At the r²SCAN+rVV10 level, an F atom (bonded to Ge of the surface; accepting an H bond from F) of reacted F2 (split into HF (with H from the slab, with no bond to the surface) and F (on Ge)) on H–Ge(100)(2×1) with one Ge–H bond per dimer atom (surface coverage 0.78 nm⁻²) (remark: other products may be lower) shows a F–Ge bond length to the surface of 1.81 Å, a H···acceptor distance of the hydrogen bond accepted from F of 1.60 Å and a height relative to the topmost heavy atom of the surface before adsorption of 1.5 Å.